Calculated properties

## ScSe [#194]
r2SCAN results
mass density: 4.98 g/cc
energy above the convex hull of competing phases: 27 meV per atom
total density of states (TDOS) at E_F: 0.58 per eV per atom

## Cu2BeO2 [I4/mmm]
r2SCAN+U results
mass density: 4.31 g/cc
energy above the convex hull of competing phases: 96 meV per atom

## Sn₄Tl₃CsS₆ [#2]
r2SCAN+rVV10 results
mass density: 5.77 g/cc
energy above the convex hull of competing phases: 10 meV per atom
atomisation energy per atom: 3.47 eV/atom

## Zn₂HgSb₃ [#61]
r2SCAN results
mass density: 7.39 g/cc
energy above the convex hull of competing phases: 51 meV per atom
atomisation energy per atom: 1.86 eV/atom

## Be₈BAsSe₂S₆ [#156]
r2SCAN results
mass density: 3.13 g/cc
energy above the convex hull of competing phases: 46 meV per atom
atomisation energy per atom: 4.44 eV/atom

## Be₃MgNOF₉ [#158]
r2SCAN+rVV10 results
mass density: 2.44 g/cc
energy above the convex hull of competing phases: -16 meV per atom
atomisation energy per atom: 4.95 eV/atom

## NiScAs [#216]
r2SCAN results
mass density: 6.10 g/cc
energy above the convex hull of competing phases: 7 meV per atom
atomisation energy per atom: 4.93 eV/atom

## LiLa2VO6 [P-1]
r2SCAN results
mass density: 5.13 g/cc
energy above the convex hull of competing phases: -26 meV per atom
atomisation energy per atom: 6.36 eV/atom

## GaSe [#58]
vdW-DF-cx results
mass density: 5.51 g/cc
energy above the convex hull of competing phases: 80 meV per atom
expt.: GaSe (hexagonal): density = 5.03 g/cm³ (300 K)

## Pb₄In₄Ca [#139]
r2SCAN results
mass density: 8.44 g/cc
energy above the convex hull of competing phases: 77 meV per atom
atomisation energy per atom: 2.67 eV/atom
total density of states (TDOS) at E_F: 0.47 per eV per atom

## GaZnNOF₆ [#62]
r2SCAN+rVV10 results
mass density: 3.74 g/cc
energy above the convex hull of competing phases: -7 meV per atom
atomisation energy per atom: 3.89 eV/atom

## HfTi2N [Cmmm]
r2SCAN results
mass density: 8.07 g/cc
energy above the convex hull of competing phases: -24 meV per atom
atomisation energy per atom: 6.25 eV/atom
total density of states (TDOS) at E_F: 0.39 per eV per atom

## AlReSi [#107]
r2SCAN results
mass density: 9.92 g/cc
energy above the convex hull of competing phases: 15 meV per atom

## Hf₅ScN₅ [#12]
r2SCAN results
mass density: 12.12 g/cc
energy above the convex hull of competing phases: 32 meV per atom
atomisation energy per atom: 7.25 eV/atom
total density of states (TDOS) at E_F: 0.34 per eV per atom

## ZrTb₃S₆ [#58]
r2SCAN+rVV10 results
mass density: 6.05 g/cc
energy above the convex hull of competing phases: 15 meV per atom
total density of states (TDOS) at E_F: 0.25 per eV per atom

## NH₄Al₆(C₃H₆ON₅)F₂₀·H₂O [#1]
r2SCAN+rVV10 results
mass density: 2.57 g/cc
energy above the convex hull of competing phases: 40 meV per atom
atomisation energy per atom: 4.84 eV/atom

## V₄Hf₃N₈ [#194]
r2SCAN results
mass density: 9.21 g/cc
energy above the convex hull of competing phases: 137 meV per atom
atomisation energy per atom: 6.53 eV/atom

## SnCuIr₃Ta₃NaGeSb₂ [#160]
r2SCAN results
mass density: 11.65 g/cc
energy above the convex hull of competing phases: 30 meV per atom
atomisation energy per atom: 5.69 eV/atom

## BiTe₂ [#164]
r2SCAN+D4 results
mass density: 7.69 g/cc
energy above the convex hull of competing phases: 130 meV per atom
total density of states (TDOS) at E_F: 0.71 per eV per atom

## TcWSiP [#25]
r2SCAN results
mass density: 9.89 g/cc
energy above the convex hull of competing phases: 64 meV per atom
atomisation energy per atom: 5.99 eV/atom
total density of states (TDOS) at E_F: 0.34 per eV per atom

## Zn₂CuYb [#63]
r2SCAN results
mass density: 8.87 g/cc
energy above the convex hull of competing phases: 14 meV per atom
atomisation energy per atom: 2.52 eV/atom
total density of states (TDOS) at E_F: 0.71 per eV per atom

## Sn₄Tl [#166]
r2SCAN results
mass density: 6.71 g/cc
atomisation energy per atom: 2.93 eV/atom
total density of states (TDOS) at E_F: 0.38 per eV per atom

## Sm2LuSi6N11 [P4bm]
r2SCAN results
mass density: 5.56 g/cc

## Ge₂SbAs₃ [#55]
r2SCAN+rVV10 results
mass density: 5.41 g/cc
energy above the convex hull of competing phases: -1 meV per atom
atomisation energy per atom: 3.40 eV/atom